When colquiriite-type LiSrAlF6 (evaluated at temperature T = 300 K) is calculated with DFT-r2SCAN, the lattice heat conductivity is 2.4 W/m-K, the phonon thermal conductivity of the isotopically pure crystal is 2.4 W/m-K, the lattice thermal conductivity at a crystallite size of 100 nm is 2.0 W/m-K, the phonon thermal diffusivity is 0.90 mm²/s, the CV per unit volume is 2.65 MJ/(m³ K) and the heat-capacity-weighted mean anharmonic linewidth relative to frequency (%) is 6.2. In the lab, it shows a thermal conductivity of 3.3 W/(m K) (trigonal, 300 K).
When monoclinic BaMg2Ga2N4 (space group Cm, no. 8) (evaluated at temperature T = 300 K) is calculated with DFT-r2SCAN, the lattice heat conductivity is 8.3 W/m-K, the phonon thermal conductivity of the isotopically pure crystal is 8.4 W/m-K, the lattice thermal conductivity at a crystallite size of 100 nm is 4.6 W/m-K, the phonon thermal diffusivity is 3.4 mm²/s, the CV per unit volume is 2.40 MJ/(m³ K) and the heat-capacity-weighted mean anharmonic linewidth relative to frequency (%) is 1.3.
We ran DFT-r2SCAN on rhombohedral Ho6WO12 (space group R-3, no. 148) (evaluated at temperature T = 600 K) and found that its lattice heat conductivity is 2.3 W/m-K, its phonon thermal conductivity of the isotopically pure crystal is 2.3 W/m-K, its lattice thermal conductivity at a crystallite size of 100 nm is 1.9 W/m-K, its phonon thermal diffusivity is 0.79 mm²/s, its CV per unit volume is 2.93 MJ/(m³ K) and its heat-capacity-weighted mean anharmonic linewidth relative to frequency (%) is 5.4.
When trigonal BiAlTeO6 (space group P-31c, no. 163) (evaluated at temperature T = 300 K) is calculated with DFT-r2SCAN, the lattice heat conductivity is 6.5 W/m-K, the phonon thermal conductivity of the isotopically pure crystal is 6.5 W/m-K, the lattice thermal conductivity at a crystallite size of 100 nm is 4.7 W/m-K, the phonon thermal diffusivity is 2.7 mm²/s, the CV per unit volume is 2.42 MJ/(m³ K) and the heat-capacity-weighted mean anharmonic linewidth relative to frequency (%) is 1.2.
When trigonal PbB2O3F2 (space group P31m, no. 157) (evaluated at temperature T = 600 K) is calculated with DFT-r2SCAN, the lattice thermal conductivity along the a axis is 5.8 W/m-K, the lattice contribution to the b-axis thermal conductivity is 5.8 W/m-K and the κph ∥ c is 2.0 W/m-K.
When CoTiO3 (space group R-3) (at 300 K) is calculated with r²SCAN+U, the lattice thermal conductivity along the a axis is 10 W/m-K, the lattice contribution to the b-axis thermal conductivity is 10 W/m-K and the κph ∥ c is 9.8 W/m-K.
When monoclinic Cu2CdSiTe2S2 (space group C2, no. 5) (evaluated at temperature T = 300 K) is calculated with DFT-r2SCAN, the lattice heat conductivity is 3.7 W/m-K, the phonon thermal conductivity of the isotopically pure crystal is 3.8 W/m-K, the lattice thermal conductivity at a crystallite size of 100 nm is 1.7 W/m-K, the phonon thermal diffusivity is 2.3 mm²/s, the CV per unit volume is 1.65 MJ/(m³ K) and the heat-capacity-weighted mean anharmonic linewidth relative to frequency (%) is 2.7.
When orthorhombic VRhAs (space group Pnma, no. 62) (evaluated at temperature T = 600 K) is calculated with DFT-r2SCAN, the lattice thermal conductivity along the a axis is 3.6 W/m-K, the lattice contribution to the b-axis thermal conductivity is 4.0 W/m-K and the κph ∥ c is 3.8 W/m-K.
When SrCa4(PO4)3F (space group P63) (at 600 K) is calculated with DFT-r2SCAN, the lattice thermal conductivity along the a axis is 1.1 W/m-K, the lattice contribution to the b-axis thermal conductivity is 1.1 W/m-K and the κph ∥ c is 1.1 W/m-K.
When rhombohedral Bi3InTe6 (space group R3m, no. 160) (evaluated at temperature T = 300 K) is calculated with r²SCAN+rVV10, the lattice thermal conductivity along the a axis is 0.96 W/m-K and the lattice contribution to the b-axis thermal conductivity is 0.96 W/m-K.
We ran DFT-r2SCAN on trigonal FePt2O6 (space group P-31m, no. 162) (evaluated at temperature T = 300 K) (remark: metallic, and in good metals electrons carry most of the heat; the lattice part leaves out scattering by electrons, so may be too high) and found that its lattice heat conductivity is 9.7 W/m-K, its phonon thermal conductivity of the isotopically pure crystal is 9.8 W/m-K, its lattice thermal conductivity at a crystallite size of 100 nm is 7.2 W/m-K, its phonon thermal diffusivity is 3.4 mm²/s, its CV per unit volume is 2.90 MJ/(m³ K) and its heat-capacity-weighted mean anharmonic linewidth relative to frequency (%) is 1.1.
We ran r²SCAN+U on tetragonal NiInTeO6 (space group P42nm, no. 102) (evaluated at temperature T = 300 K) and found that its lattice thermal conductivity along the a axis is 8.6 W/m-K, its lattice contribution to the b-axis thermal conductivity is 8.6 W/m-K and its κph ∥ c is 8.1 W/m-K.